DFT results

Y3Ga5HfO14 (P321); DFT (r2SCAN); in-plane electron effective mass m*_ab: 0.46 m0; electron m* (∥ c): 0.35 m0
tetragonal CaGePd2Si (P4/nmm); DFT (r2SCAN); compression modulus: 108 GPa
SnS (P4/m); r2SCAN+rVV10; energy above hull (E_hull): 124 meV atom⁻¹; cohesive energy E_c: 3.67 eV/atom; ρ: 4.27 g cm⁻³; formation energy with SOC: -0.389 eV/atom [experimental value: SnS (Pnma): cohesive energy 682 kJ/mol (heats of formation), formation enthalpy -100 kJ/mol (298 K); SnS (herzenbergite, Pnma): density 5.22 g/cm³]
trigonal Br6CsInU (P-31c); r2SCAN+U; enthalpy of formation: -1.6 eV/atom